Computed values

Compound, Symmetry, Case, Functional, Calculated largest spacing between adjacent energy levels near the Fermi level [eV], Calculated energy gap between occupied and unoccupied states [eV]
BiSbSeTe2, -, ultrathin sheet, DFT-HSE06, 1.166, 1.166
SnIn2ZnAs4, "I-42m, #121", "point defect Ga_Zn, 1-in-4 replacement", DFT-HSE06, 0.296, 0.000